Computed values

At the r2SCAN+rVV10 level, initially clean Mo(211) after adsorption of 2.1 N atoms per nm² (0.97 nm² cell) (remark: from a provisional projection; its electronic state is in doubt; r2SCAN+rVV10's magnetism here may be an artefact) shows a mean ICOHP of the intact Mo–Mo back bonds before modification, for surface Mo bonded to 1 N of the added atoms of -2.28 eV and a mean ICOHP of the intact Mo–Mo back bonds after modification, for surface Mo bonded to 1 added N of -1.97 eV.